| Formula | Case | Method | Remark | Result |
|---|---|---|---|---|
| amorphous In-Ga-Zn-O (In:Ga:Zn = 2:3:1) | O atom (bonded to 2 Ga and 1 Zn at 1.84 to 1.95 Å), pristine structure from quench run 3 | HSE06 on r2SCAN geometries | such values missed their lab check; a learned potential made the glass | C_Q (e²qQ/h) of ¹⁷O 5.06 MHz |
| amorphous ternary oxide containing gallium and zinc in a mole ratio of 1 to 1 | O atom (bonded to 3 Ga at 1.84 to 2.01 Å), pristine structure from quench run 4 | r²SCAN | such values missed their lab check; a learned potential made the glass | C_Q (e²qQ/h) of ¹⁷O 5.08 MHz; EFG asymmetry parameter η 0.36 |
| amorphous ternary oxide containing indium and zinc in a mole ratio of 2 to 1 | O atom (bonded to 2 In and 2 Zn at 2.02 to 2.13 Å), pristine structure from quench run 6 | r²SCAN | such values missed their lab check; a learned potential made the glass | C_Q (e²qQ/h) of ¹⁷O -2.92 MHz; EFG asymmetry parameter η 0.66 |
| a-InGaZnO<sub>4</sub> (low density, 5.24 g/cc) | O atom (bonded to 1 Ga and 2 Zn; 3.15 Å from the defect) at an O vacancy with one H 2.8 Å away (charge -1; as H on metal; the missing O was bonded to 2 Ga and 2 Zn; the metals nearest to the vacant site are Ga at 1.5 Å, Ga at 1.6 Å, Zn at 2.5 Å, Zn at 2.8 Å and Ga at 3.6 Å) | LAK on r2SCAN geometries | such values missed their lab check; a learned potential made the glass; metals trap two of the electrons, and in HSE06 such forms are almost never as stable as charge +1 | C_Q (e²qQ/h) of ¹⁷O -3.67 MHz |